HSE06 hybrid DFT predicts that a (100) slab of Ge3 La3 Pd1 (Imm2, No. 44) (10.6 Å thick film) (remark: doubtful: it includes the strain energy of another functional's geometry) has a surface energy of 0.97 J/m². GGA-PBEsol gives the (010) surface of Fe5As (Cmmm) (5.9 Å film) a surface energy of 3.14 J/m². r2SCAN meta-GGA gives a (100) slab of Ca1 Ga3 Rh1 (I4mm, No. 107) (12.6 Å thick film) (remark: doubtful: the cell's symmetry or starting geometry may have kept it from a lower structure) a surface energy of 1.08 J/m². PET-OMat-S (machine-learned potential) predicts that the (10-11) surface of RuPt (R-3m) (4.7 Å film) has a surface energy of 2.16 J/m². MACE-MPA-0+D3(BJ) (machine-learned potential) gives a (100) slab of Ag1 O2 Rb1 (Cmcm, No. 63) (11.6 Å thick film) a surface energy of 0.36 J/m². DFT-LDA gives a (100) slab of Ca1 O4 Sb1 (P-1, No. 2) (15.4 Å thick film) (remark: doubtful: it includes the strain energy of another functional's geometry) a surface energy of 1.35 J/m². GGA-PBEsol predicts that the (100) surface of FrGaSSe (P-1) (5.5 Å film) has a surface energy of 0.34 J/m². EAM (force field) predicts that the (11-20) surface of AgCu6 (R-3) (3.4 Å film) has a surface energy of 1.42 J/m². HSE06 hybrid DFT predicts that a (110) slab of Ca1 Pt2 Y1 (Fm-3m, No. 225) (4.9 Å thick film) (remark: doubtful: it includes the strain energy of another functional's geometry) has a surface energy of 0.84 J/m². r2SCAN meta-GGA predicts that the (11-20) surface of ScSH (P-6m2) (3.5 Å film) has a surface energy of 0.81 J/m². GGA-PBEsol gives a (110) slab of Pb4 S1 Se4 Sn1 (I4/m, No. 87) (13.5 Å thick film) a surface energy of 0.34 J/m². r2SCAN meta-GGA gives a (001) slab of Ge1 O4 Sn1 (C2/m, No. 12) (7.4 Å thick film) a surface energy of 0.63 J/m². HSE06 hybrid DFT gives the (110) surface of BaPo (Fm-3m) (10.0 Å film) a surface energy of 0.47 J/m². r2SCAN meta-GGA gives a (010) slab of Co1 Ni1 Ru1 (Pmm2, No. 25) (8.9 Å thick film) (remark: doubtful: it includes the strain energy of another functional's geometry) a surface energy of 2.74 J/m². SevenNet-l3i5 (machine-learned potential) gives the (100) surface of Nb6NiCu (I4/mmm) (4.6 Å film) a surface energy of 1.62 J/m². GGA-PBEsol predicts that the (100) surface of MgRu2Ge2 (I4/mmm) (6.3 Å film) has a surface energy of 1.86 J/m².